DFT results

[PBEsol on HSE06 geometries] B1 magnesium monoxide, magnesium vacancy defect complexed with a magnesium vacancy defect, charge -2, spin 1, about D2h symmetry: total magnesium spin population = -0.01 electrons, total oxygen spin population = 2.01 electrons